Calculated properties

When F on O's site in amorphous InGaZnO4 of low density (5.24 g/cm³) (at an O site originally bonded to Ga at 1.81 Å, Ga at 1.86 Å, Zn at 2.00 Å) is calculated with r²SCAN (remark: a learned potential made the glass; not checked against measurements; one site in one model), the Fermi level, counted upwards from the conduction band minimum, at which the ion takes two electrons and parts into a neutral O vacancy and a distant ion (charge +1) is 0.59 eV.

We ran PBEsol ΔSCF on HSE06 geometries on an O atom (bonded to 2 Si at 1.61 to 1.63 Å with an angle of 142°; 2.1 Å from the defect's centre; 5.5 Å into the amorphous SiO2 from the other interface) at a Si dangling bond (backed by three O) with added Cl (charge 0; 5.7 Å into the amorphous SiO2 from the interface) in a stack of nitrided SiO2 on Si(001) (remark: atoms' shifts narrowly missed their lab check; one small model of the interface) and found that its O 1s core-level shift with respect to the mean binding energy in the interior of a-SiO2 without the defect is 0.35 eV, its initial-state component of the O 1s binding-energy shift, referenced to the average peak position inside the pristine a-SiO2 is 0.38 eV and its O 1s binding energy shift arising from final-state effects, relative to the average line inside the amorphous SiO2 in the absence of the defect is -0.03 eV.